Relaxed structures from a DFT study of Mg on Ga's site at the Ga core of the 30° Shockley partial in GaP (F-43m)

They can include metastable forms and reference structures, such as a clean host or a free molecule. Learned potentials proposed many of the starting structures, and made any amorphous part.

The defect in the perfect supercell (Ga287MgP288), relaxed in r2SCAN:
576
Lattice="20.0321 -18.8864 0 20.0321 18.8864 0 0 0 15.4207" pbc="T T T"
P 20.032 -16.526 0
Ga 22.256 -15.74 0.001
P 15.58 -13.375 0
P 22.255 -13.38 0
Ga 17.806 -12.591 0
Ga 24.48 -12.593 0.001
P 11.129 -10.229 0
P 17.805 -10.229 0
P 24.477 -10.233 0.001
Ga 13.354 -9.443 0
Ga 20.031 -9.444 0
Ga 26.704 -9.445 -0.001
P 13.354 -7.081 0
P 20.028 -7.083 0
P 26.681 -7.084 0.014
Ga 8.903 -6.295 0
Ga 15.58 -6.296 0
Ga 22.254 -6.297 0
P 8.904 -3.933 0
P 15.581 -3.934 0
P 22.258 -3.936 0
Ga 24.487 -3.152 -0.001
Ga 4.45 -3.148 0
Ga 11.129 -3.147 0
Ga 17.808 -3.149 0
P 4.452 -0.787 0
P 11.13 -0.786 0
P 17.808 -0.788 0
P 24.485 -0.789 -0.001
P 31.153 -0.762 0.012
P 37.84 -0.787 -0.001
Ga 6.677 0 0
Ga 13.355 0.001 0
Ga 20.034 -0.001 0
Ga 26.713 -0.004 -0.001
P 6.677 2.36 0
P 13.355 2.362 0
P 20.034 2.36 -0.001
P 26.71 2.36 -0.001
P 33.387 2.366 0
Ga 8.903 3.149 0.001
Ga 15.582 3.148 0
Ga 22.259 3.147 0
Ga 28.934 3.149 0
Ga 35.613 3.149 0
P 8.903 5.508 0
P 15.582 5.507 0
P 22.259 5.508 -0.001
P 28.934 5.511 0
Ga 11.129 6.306 0
Ga 17.805 6.298 0
Ga 24.484 6.295 0
Ga 31.16 6.295 0
P 17.806 8.657 -0.001
P 24.485 8.656 -0.001
Ga 13.369 9.445 0.025
Ga 20.03 9.444 0
Ga 26.709 9.444 0
P 20.036 11.805 -0.001
P 26.711 11.805 -0.001
Ga 15.585 12.574 0.025
Ga 22.258 12.59 -0.001
P 22.259 14.952 -0.001
Ga 17.797 15.733 -0.001
Ga 20.03 18.884 0
P 13.405 11.771 0.076
Ga 18.917 -15.741 1.927
P 18.917 -13.379 1.928
P 25.597 -13.377 1.927
Ga 14.467 -12.591 1.928
Ga 21.143 -12.593 1.928
P 14.466 -10.229 1.928
P 21.141 -10.232 1.929
P 27.823 -10.228 1.926
Ga 10.015 -9.443 1.927
Ga 16.692 -9.443 1.928
Ga 23.367 -9.445 1.929
P 10.017 -7.081 1.927
P 16.691 -7.082 1.928
P 23.356 -7.084 1.933
P 30.051 -7.078 1.92
Ga 12.241 -6.295 1.927
Ga 18.917 -6.297 1.928
Ga 25.579 -6.299 1.935
Ga 32.296 -6.314 1.935
P 5.566 -3.934 1.927
P 12.242 -3.934 1.927
P 18.92 -3.936 1.927
P 25.596 -3.936 1.928
P 32.272 -3.94 1.92
Ga 27.827 -3.155 1.921
Ga 34.496 -3.156 1.92
Ga 7.79 -3.147 1.928
Ga 14.468 -3.147 1.927
Ga 21.146 -3.15 1.927
P 1.114 -0.787 1.928
P 7.791 -0.787 1.928
P 14.468 -0.786 1.927
P 21.146 -0.788 1.927
P 27.822 -0.788 1.928
P 34.499 -0.789 1.925
Ga 3.338 0 1.928
Ga 10.016 0 1.928
Ga 16.695 -0.001 1.927
Ga 23.373 -0.002 1.926
Ga 30.044 0.012 1.934
Ga 36.723 -0.004 1.926
P 3.339 2.361 1.928
P 10.016 2.361 1.928
P 16.695 2.359 1.927
P 23.372 2.36 1.926
P 30.044 2.373 1.932
P 36.725 2.36 1.927
Ga 5.564 3.149 1.928
Ga 12.242 3.149 1.928
Ga 18.92 3.147 1.927
Ga 25.597 3.146 1.927
Ga 32.273 3.148 1.928
P 12.243 5.508 1.927
P 18.921 5.508 1.927
P 25.597 5.508 1.927
P 32.273 5.511 1.928
Ga 7.791 6.298 1.926
Ga 14.475 6.282 1.938
Ga 21.145 6.295 1.927
Ga 27.821 6.296 1.927
P 14.479 8.631 1.941
P 21.147 8.656 1.926
P 27.822 8.658 1.927
Ga 10.02 9.448 1.921
Ga 16.695 9.442 1.931
Ga 23.371 9.443 1.927
P 16.724 11.803 1.941
P 23.375 11.805 1.926
Ga 18.936 12.589 1.937
Ga 25.598 12.592 1.927
P 18.922 14.952 1.926
Ga 21.144 15.738 1.928
Ga 28.94 -6.301 3.847
Ga 31.166 -3.154 3.847
P 20.032 -16.526 3.855
Ga 22.257 -15.739 3.855
P 15.579 -13.379 3.855
P 22.257 -13.378 3.855
Ga 17.804 -12.592 3.855
Ga 24.483 -12.591 3.855
P 11.128 -10.229 3.855
P 17.804 -10.231 3.855
P 24.483 -10.23 3.855
Ga 13.353 -9.443 3.855
Ga 20.029 -9.445 3.856
Ga 26.711 -9.443 3.854
P 13.353 -7.082 3.855
P 20.025 -7.083 3.857
P 26.708 -7.082 3.854
Ga 8.904 -6.295 3.854
Ga 15.578 -6.296 3.855
Ga 22.25 -6.297 3.859
P 8.904 -3.933 3.855
P 15.58 -3.934 3.855
P 22.257 -3.935 3.856
P 28.937 -3.937 3.852
P 35.612 -3.937 3.852
Ga 4.452 -3.147 3.855
Ga 11.129 -3.147 3.855
Ga 17.807 -3.15 3.855
Ga 24.485 -3.15 3.855
P 4.453 -0.786 3.855
P 11.13 -0.786 3.855
P 17.808 -0.789 3.854
P 24.483 -0.788 3.855
P 31.16 -0.787 3.853
P 37.838 -0.789 3.854
Ga 6.678 0.001 3.855
Ga 13.355 0 3.855
Ga 20.034 -0.001 3.854
Ga 26.71 -0.003 3.854
Ga 33.386 -0.005 3.853
P 6.678 2.362 3.855
P 13.356 2.36 3.855
P 20.034 2.359 3.854
P 26.709 2.36 3.855
P 33.386 2.36 3.855
Ga 15.584 3.14 3.859
Ga 22.259 3.147 3.854
Ga 35.611 3.145 3.855
Ga 8.904 3.15 3.855
Ga 28.932 3.152 3.858
P 8.905 5.511 3.855
P 15.588 5.496 3.861
P 22.26 5.508 3.854
P 28.933 5.514 3.856
Ga 11.132 6.299 3.854
Ga 17.81 6.293 3.857
Ga 24.484 6.295 3.855
Ga 31.16 6.296 3.856
P 11.131 8.659 3.853
P 17.813 8.653 3.857
P 24.486 8.656 3.854
Ga 13.36 9.441 3.855
Ga 20.036 9.442 3.857
Ga 26.709 9.445 3.854
P 13.358 11.803 3.872
P 20.049 11.803 3.861
P 26.713 11.806 3.853
Ga 15.584 12.585 3.855
Ga 22.268 12.591 3.858
P 22.261 14.953 3.855
Ga 17.805 15.734 3.853
Ga 20.03 18.884 3.855
Ga 18.918 -15.74 5.783
P 18.918 -13.379 5.782
P 25.597 -13.377 5.783
Ga 14.466 -12.592 5.783
Ga 21.144 -12.592 5.783
P 14.465 -10.23 5.782
P 21.143 -10.23 5.783
P 27.824 -10.228 5.782
Ga 10.015 -9.442 5.783
Ga 16.691 -9.444 5.783
Ga 23.37 -9.443 5.783
P 10.016 -7.081 5.782
P 16.688 -7.082 5.783
P 23.368 -7.082 5.782
P 30.048 -7.08 5.781
Ga 12.241 -6.295 5.783
Ga 18.913 -6.296 5.783
Ga 25.598 -6.298 5.782
Ga 32.278 -6.3 5.783
P 5.567 -3.933 5.782
P 12.242 -3.934 5.782
P 18.918 -3.935 5.783
P 25.597 -3.936 5.782
P 32.272 -3.935 5.781
Ga 27.826 -3.153 5.782
Ga 34.499 -3.155 5.782
Ga 7.791 -3.146 5.783
Ga 14.468 -3.148 5.783
Ga 21.145 -3.149 5.783
P 1.113 -0.787 5.782
P 7.792 -0.785 5.782
P 14.469 -0.787 5.783
P 21.145 -0.787 5.782
P 27.823 -0.789 5.781
P 34.498 -0.789 5.782
Ga 3.338 0 5.783
Ga 10.017 0.002 5.783
Ga 16.696 -0.006 5.783
Ga 23.371 -0.001 5.782
Ga 30.049 -0.004 5.782
Ga 36.723 -0.004 5.782
P 3.339 2.361 5.782
P 10.017 2.362 5.783
P 16.699 2.352 5.783
P 23.37 2.361 5.782
P 30.047 2.361 5.782
P 36.724 2.359 5.782
Ga 5.564 3.149 5.783
Ga 12.243 3.149 5.783
Ga 18.922 3.145 5.783
Ga 25.596 3.147 5.782
Ga 32.273 3.145 5.782
P 12.243 5.509 5.783
P 18.924 5.505 5.783
P 25.596 5.509 5.782
P 32.273 5.509 5.782
Ga 7.792 6.298 5.783
Ga 14.471 6.292 5.784
Ga 21.148 6.293 5.783
Ga 27.82 6.3 5.782
P 14.472 8.652 5.783
P 21.151 8.654 5.782
P 27.822 8.66 5.782
Ga 10.02 9.445 5.783
Ga 16.696 9.441 5.783
Ga 23.374 9.443 5.783
P 16.701 11.803 5.782
P 23.383 11.804 5.782
Ga 18.925 12.589 5.783
Ga 25.603 12.592 5.783
P 18.921 14.951 5.782
Ga 21.145 15.737 5.783
P 20.032 -16.526 7.71
Ga 22.257 -15.739 7.71
P 15.579 -13.378 7.71
P 22.257 -13.378 7.71
Ga 17.804 -12.592 7.71
Ga 24.484 -12.59 7.711
P 11.128 -10.228 7.71
P 17.804 -10.231 7.71
P 24.483 -10.23 7.71
Ga 13.353 -9.443 7.71
Ga 20.029 -9.444 7.71
Ga 26.711 -9.442 7.712
P 13.353 -7.081 7.71
P 20.025 -7.083 7.708
P 26.708 -7.081 7.71
Ga 8.905 -6.295 7.711
Ga 15.578 -6.295 7.711
Ga 22.25 -6.297 7.706
Ga 28.94 -6.301 7.717
P 8.904 -3.933 7.71
P 15.58 -3.934 7.71
P 22.257 -3.935 7.709
P 28.936 -3.936 7.71
P 35.612 -3.936 7.711
Ga 31.166 -3.154 7.716
Ga 4.453 -3.147 7.71
Ga 11.129 -3.147 7.71
Ga 17.807 -3.15 7.711
Ga 24.485 -3.15 7.71
P 4.453 -0.786 7.71
P 11.13 -0.786 7.71
P 17.808 -0.789 7.712
P 24.483 -0.787 7.708
P 31.159 -0.787 7.709
P 37.838 -0.788 7.71
Ga -0.002 -0.002 7.71
Ga 6.678 0.001 7.71
Ga 13.355 0 7.711
Ga 20.034 -0.002 7.711
Ga 26.71 -0.003 7.709
Ga 33.385 -0.005 7.711
P 6.678 2.362 7.71
P 13.356 2.36 7.71
P 20.034 2.359 7.711
P 26.709 2.361 7.709
P 33.386 2.36 7.709
Ga 15.584 3.14 7.708
Ga 22.259 3.146 7.711
Ga 35.611 3.145 7.71
Ga 8.904 3.15 7.711
Ga 28.932 3.153 7.706
P 8.904 5.511 7.711
P 15.588 5.497 7.705
P 22.26 5.508 7.711
P 28.933 5.514 7.708
Ga 11.131 6.299 7.712
Ga 17.81 6.293 7.71
Ga 24.484 6.295 7.711
Ga 31.16 6.296 7.709
P 11.131 8.659 7.712
P 17.813 8.653 7.708
P 24.486 8.656 7.711
Ga 13.36 9.441 7.711
Ga 20.036 9.442 7.709
Ga 26.709 9.445 7.711
P 13.358 11.803 7.693
P 20.048 11.803 7.704
P 26.713 11.806 7.711
Ga 15.584 12.586 7.71
Ga 22.268 12.591 7.707
P 22.261 14.953 7.71
Ga 17.805 15.735 7.711
Ga 18.918 -15.74 9.638
P 18.917 -13.379 9.637
P 25.597 -13.377 9.638
Ga 14.467 -12.59 9.637
Ga 21.143 -12.592 9.637
P 14.466 -10.229 9.637
P 21.141 -10.232 9.637
P 27.823 -10.228 9.639
Ga 10.015 -9.443 9.638
Ga 16.692 -9.443 9.638
Ga 23.367 -9.445 9.637
P 10.017 -7.081 9.638
P 16.691 -7.082 9.637
P 23.355 -7.084 9.632
P 30.05 -7.078 9.643
Ga 12.241 -6.295 9.639
Ga 18.917 -6.297 9.638
Ga 25.578 -6.298 9.63
Ga 32.295 -6.313 9.63
P 5.566 -3.934 9.638
P 12.242 -3.933 9.638
P 18.92 -3.936 9.638
P 25.596 -3.935 9.635
P 32.271 -3.939 9.642
Ga 27.827 -3.154 9.643
Ga 34.496 -3.156 9.643
Ga 7.79 -3.147 9.638
Ga 14.468 -3.147 9.638
Ga 21.146 -3.15 9.638
P 1.115 -0.786 9.637
P 7.791 -0.786 9.637
P 14.469 -0.786 9.638
P 21.146 -0.788 9.638
P 27.822 -0.787 9.635
P 34.499 -0.789 9.638
Ga 3.339 0 9.637
Ga 10.016 0 9.638
Ga 16.695 -0.001 9.639
Ga 23.373 -0.002 9.639
Ga 30.044 0.014 9.629
Ga 36.723 -0.004 9.639
P 3.339 2.361 9.637
P 10.016 2.361 9.638
P 16.695 2.359 9.639
P 23.372 2.36 9.638
P 30.044 2.374 9.631
P 36.725 2.36 9.637
Ga 5.564 3.149 9.638
Ga 12.242 3.149 9.638
Ga 18.921 3.147 9.639
Ga 25.598 3.146 9.638
Ga 32.273 3.149 9.636
P 12.243 5.508 9.639
P 18.921 5.508 9.639
P 25.597 5.508 9.638
P 32.273 5.512 9.636
Ga 7.791 6.298 9.64
Ga 14.475 6.282 9.63
Ga 21.146 6.295 9.639
Ga 27.821 6.296 9.638
P 14.479 8.632 9.625
P 21.147 8.656 9.639
P 27.822 8.658 9.638
Ga 10.02 9.449 9.645
Ga 16.695 9.442 9.635
Ga 23.371 9.443 9.638
P 16.724 11.803 9.623
P 23.375 11.805 9.638
Ga 18.936 12.589 9.629
Ga 25.598 12.592 9.639
P 18.923 14.952 9.637
Ga 21.145 15.739 9.637
P 26.679 -7.083 11.55
P 31.152 -0.76 11.549
Ga 13.369 9.444 11.543
P 13.406 11.77 11.485
Ga 15.586 12.574 11.54
P 20.032 -16.526 11.565
Ga 22.256 -15.74 11.565
P 15.58 -13.375 11.564
P 22.255 -13.379 11.565
Ga 17.806 -12.591 11.565
Ga 24.48 -12.593 11.565
P 11.129 -10.229 11.565
P 17.805 -10.229 11.565
P 24.478 -10.233 11.564
Ga 13.354 -9.443 11.566
Ga 20.031 -9.444 11.565
Ga 26.704 -9.445 11.567
P 13.354 -7.081 11.565
P 20.028 -7.083 11.565
Ga 8.903 -6.295 11.566
Ga 15.58 -6.296 11.566
Ga 22.254 -6.297 11.565
Ga 28.908 -6.313 11.575
P 8.904 -3.933 11.565
P 15.581 -3.934 11.565
P 22.258 -3.936 11.565
P 28.94 -3.94 11.563
P 35.612 -3.939 11.568
Ga 24.487 -3.152 11.566
Ga 4.45 -3.148 11.565
Ga 11.129 -3.147 11.566
Ga 17.808 -3.149 11.566
Ga 31.166 -3.123 11.573
P 4.452 -0.787 11.565
P 11.13 -0.786 11.566
P 17.808 -0.788 11.566
P 24.485 -0.789 11.565
P 37.84 -0.787 11.565
Ga -0.001 -0.002 11.565
Ga 6.677 0 11.565
Ga 13.355 0.001 11.566
Ga 20.034 -0.001 11.566
Ga 26.713 -0.004 11.565
Ga 33.386 0.001 11.566
P 6.677 2.36 11.565
P 13.355 2.362 11.566
P 20.034 2.36 11.566
P 26.71 2.36 11.565
P 33.387 2.366 11.563
Ga 8.903 3.149 11.565
Ga 15.582 3.148 11.567
Ga 22.259 3.147 11.566
Ga 28.935 3.149 11.565
Ga 35.613 3.149 11.565
P 8.903 5.508 11.566
P 15.582 5.507 11.567
P 22.259 5.508 11.566
P 28.934 5.512 11.565
Ga 11.129 6.305 11.566
Ga 17.805 6.298 11.566
Ga 24.484 6.295 11.566
Ga 31.16 6.295 11.565
P 11.132 8.662 11.57
P 17.806 8.657 11.566
P 24.485 8.656 11.566
Ga 20.03 9.444 11.566
Ga 26.709 9.444 11.566
P 20.036 11.805 11.566
P 26.711 11.805 11.566
Ga 22.259 12.59 11.566
P 22.259 14.952 11.565
Ga 17.798 15.734 11.565
Ga 18.923 -15.733 13.493
P 18.92 -13.373 13.493
P 25.586 -13.389 13.493
Ga 14.467 -12.591 13.493
Ga 21.145 -12.59 13.493
P 27.802 -10.255 13.493
P 14.467 -10.229 13.493
P 21.143 -10.229 13.493
Ga 10.015 -9.443 13.493
Ga 16.692 -9.444 13.493
Ga 23.369 -9.444 13.493
Ga 30.017 -9.442 13.493
P 10.017 -7.081 13.493
P 16.692 -7.082 13.493
P 23.364 -7.083 13.493
P 29.95 -7.115 13.491
Ga 12.242 -6.295 13.493
Ga 18.917 -6.297 13.493
Ga 25.593 -6.301 13.493
Mg 32.271 -6.295 13.492
P 5.565 -3.934 13.493
P 12.242 -3.934 13.493
P 18.92 -3.935 13.493
P 25.599 -3.937 13.492
P 32.275 -3.826 13.49
Ga 27.831 -3.157 13.491
Ga 7.79 -3.147 13.493
Ga 14.468 -3.147 13.493
Ga 21.147 -3.15 13.493
Ga 34.491 -3.123 13.492
P 1.111 -0.789 13.493
P 7.791 -0.786 13.493
P 14.469 -0.786 13.493
P 21.147 -0.788 13.493
P 27.825 -0.79 13.492
P 34.517 -0.76 13.492
Ga 3.335 -0.004 13.493
Ga 10.016 0.002 13.493
Ga 16.695 -0.001 13.493
Ga 23.374 -0.003 13.493
Ga 30.05 0.001 13.492
Ga 36.734 0.014 13.492
P 3.334 2.356 13.493
P 10.017 2.362 13.493
P 16.695 2.359 13.493
P 23.372 2.36 13.493
P 30.047 2.366 13.492
P 36.732 2.374 13.492
Ga 5.559 3.141 13.493
Ga 18.92 3.148 13.493
Ga 25.598 3.146 13.493
Ga 32.273 3.147 13.492
Ga 12.242 3.153 13.494
P 12.242 5.512 13.493
P 18.92 5.509 13.493
P 25.597 5.508 13.493
P 32.273 5.511 13.493
Ga 7.777 6.282 13.494
Ga 14.468 6.304 13.494
Ga 21.144 6.296 13.493
Ga 27.821 6.296 13.493
P 14.464 8.66 13.494
P 21.145 8.657 13.493
P 27.822 8.658 13.493
Ga 16.686 9.448 13.493
Ga 23.37 9.443 13.493
P 16.69 11.808 13.493
P 23.374 11.805 13.493
Ga 18.911 12.587 13.493
Ga 25.597 12.591 13.493
P 18.918 14.95 13.492
Ga 21.14 15.736 13.493
Ga 28.91 -6.314 15.41
P 28.94 -3.941 15.419
P 35.61 -3.939 15.414
Ga 31.165 -3.126 15.411
Ga 33.386 0.001 15.419
P 11.132 8.662 15.415
